orthorhombic TaTiRu$_{10}$ in Pmmm | DFT (LDA) | mean density of states in a window of roughly ±0.4 eV centred on E$_{F}$ 1.038 states/eV per atom
orthorhombic Ge$_{2}$S$_{2}$TeSe in Pmc2$_{1}$ | vdW-DF-C09 | mean density of states in a window of roughly ±0.4 eV centred on E$_{F}$ 0.241 states/eV per atom
Pt10SeS7 in P1 | hybrid DFT (HSE06) | mean density of states in a window of roughly ±0.4 eV centred on E$_{F}$ 0.233 states/eV per atom
tetragonal Hf$_{3}$Ti$_{3}$Ni$_{4}$Zn$_{2}$ in I4/mmm, I4/mmm order with 78% unlike pairs | DFT (PBEsol) | mean density of states in a window of roughly ±0.4 eV centred on E$_{F}$ 1.127 states/eV per atom | relative energy vs. the I4/mmm ordering with 100% heteroatomic pairs 0.887 meV per atom
monoclinic ordered TaTe$_{1.75}$S$_{0.25}$ in Pm | DFT (LDA) | mean density of states in a window of roughly ±0.4 eV centred on E$_{F}$ 0.554 states/eV per atom
tetragonal MnCdAl$_{2}$ in I4/mmm | MS-B86bl | mean density of states in a window of roughly ±0.4 eV centred on E$_{F}$ 0.332 states/eV per atom | maximum local spin moment 3.024 μ_B
monoclinic Cd$_{2}$Ru$_{3}$O$_{8}$ in C2/m | DFT (LDA) | mean density of states in a window of roughly ±0.4 eV centred on E$_{F}$ 0.595 states/eV per atom | near-E$_{F}$ spin polarization -17.79 % | maximum local spin moment 0.892 μ_B
orthorhombic MgCd$_{3}$S$_{3}$Se in Fmm2 | DFT (PBEsol) | mean density of states in a window of roughly ±0.4 eV centred on E$_{F}$ 0.157 states/eV per atom | total-energy difference E − E(ordered Pmmm) -3.248 meV per atom
orthorhombic LaIn$_{2}$O$_{4}$ in Cmcm | DFT (r2SCAN) | mean density of states in a window of roughly ±0.4 eV centred on E$_{F}$ 0.233 states/eV per atom | G$_{VRH}$ 45.67 GPa | aggregate Young's modulus Y (VRH) 123.3 GPa | Poisson's ratio (Voigt–Reuss–Hill average) 0.350 | polycrystalline longitudinal elastic wave velocity v$_{l}$ 5.256 km/s | aggregate shear-wave velocity V$_{S}$ 2.526 km/s
ScMn2Ga5 in I4/mmm, no spin | DFT (r2SCAN) | mean density of states in a window of roughly ±0.4 eV centred on E$_{F}$ 1.009 states/eV per atom
La2CoIr3B4C2 in P-4m2 | DFT (r2SCAN) | mean density of states in a window of roughly ±0.4 eV centred on E$_{F}$ 0.549 states/eV per atom | total-energy difference E − E(ordered C222) -2.612 meV per atom
hexagonal YTi$_{3}$N$_{4}$ in P6$_{3}$/mmc, on the lattice of YHf3N4 | r²SCAN+SOC | mean density of states in a window of roughly ±0.4 eV centred on E$_{F}$ 0.465 states/eV per atom
TaS2 in Fmm2, started as Cmm2 | HSEsol | mean density of states in a window of roughly ±0.4 eV centred on E$_{F}$ 0.527 states/eV per atom
PtNi7Ge4 in P-3m1 | hybrid DFT (HSE06) | mean density of states in a window of roughly ±0.4 eV centred on E$_{F}$ 0.369 states/eV per atom
WZrSe3Te in P-3m1 | r²SCAN+rVV10 | mean density of states in a window of roughly ±0.4 eV centred on E$_{F}$ 0.235 states/eV per atom
trigonal W$_{2}$Re$_{2}$S$_{5}$Te$_{3}$ in P3m1, +1% biaxial strain in the (0001) plane | DFT (LDA) | mean density of states in a window of roughly ±0.4 eV centred on E$_{F}$ 0.379 states/eV per atom
tetragonal Mo$_{5}$Ge$_{3}$ in I4/mcm, -2.25% uniaxial strain along [110] | HSEsol | mean density of states in a window of roughly ±0.4 eV centred on E$_{F}$ 0.503 states/eV per atom
cubic AgSbAs in P2$_{1}$3, at 1 GPa | DFT (r2SCAN) | mean density of states in a window of roughly ±0.4 eV centred on E$_{F}$ 0.436 states/eV per atom
monoclinic ordered PtS$_{1.25}$Te$_{0.75}$ in Pm | r²SCAN+D3(BJ) | mean density of states in a window of roughly ±0.4 eV centred on E$_{F}$ 0.239 states/eV per atom
monoclinic Na$_{2}$Sn$_{3}$GeTe$_{6}$ in C2/m, on the lattice of Ag2Sn3GeTe6 | DFT (r2SCAN) | mean density of states in a window of roughly ±0.4 eV centred on E$_{F}$ 0.354 states/eV per atom
TaNb5C3Te6 in Cm, on the lattice of TaNb5C3Se6 | HSE03 | mean density of states in a window of roughly ±0.4 eV centred on E$_{F}$ 0.237 states/eV per atom
hexagonal Ba$_{5}$As$_{3}$ in P6$_{3}$/mcm, +4.5% biaxial strain in the (0001) plane, other dimensions held | hybrid DFT (HSE06) | mean density of states in a window of roughly ±0.4 eV centred on E$_{F}$ 0.303 states/eV per atom
Zr2TiCo2Si3 in Cmc21 | DFT (PBEsol) | mean density of states in a window of roughly ±0.4 eV centred on E$_{F}$ 0.782 states/eV per atom
La2IrIn8 in P4/mmm | DFT (PBEsol) | mean density of states in a window of roughly ±0.4 eV centred on E$_{F}$ 0.399 states/eV per atom
trigonal HfZrMoS$_{6}$ in P$\bar{3}$1m | r²SCAN+D3(BJ) | mean density of states in a window of roughly ±0.4 eV centred on E$_{F}$ 0.381 states/eV per atom | total-energy difference E − E(ordered P312) -28.02 meV per atom
monoclinic niobium(IV) telluride | rev-vdW-DF2 | mean density of states in a window of roughly ±0.4 eV centred on E$_{F}$ 0.429 states/eV per atom
ZrMn6GaPb5 in P-6m2 | vdW-DF-cx (remark: not the ground state) | mean density of states in a window of roughly ±0.4 eV centred on E$_{F}$ 0.655 states/eV per atom | near-E$_{F}$ spin polarization -6.97 % | maximum local spin moment 2.359 μ_B
MoSeTe in Pm | DFT (LDA) | mean density of states in a window of roughly ±0.4 eV centred on E$_{F}$ 0.340 states/eV per atom
monoclinic BaSrCa$_{2}$Zn$_{4}$Ge$_{4}$ in C2/m | WC | mean density of states in a window of roughly ±0.4 eV centred on E$_{F}$ 0.266 states/eV per atom
rhombohedral ScZr$_{3}$Co$_{8}$ in R3m | LAK | mean density of states in a window of roughly ±0.4 eV centred on E$_{F}$ 1.201 states/eV per atom
V2CrIr9 in P4/mmm | hybrid DFT (HSE06) | mean density of states in a window of roughly ±0.4 eV centred on E$_{F}$ 0.474 states/eV per atom | near-E$_{F}$ spin polarization 34.24 % | maximum local spin moment 2.993 μ_B
tetragonal LaTa$_{2}$Fe$_{3}$ in P4/mmm, no spin | DFT (PBEsol) | mean density of states in a window of roughly ±0.4 eV centred on E$_{F}$ 0.897 states/eV per atom | ΔE relative to the FM-initialized calculation 0.00 meV per Fe atom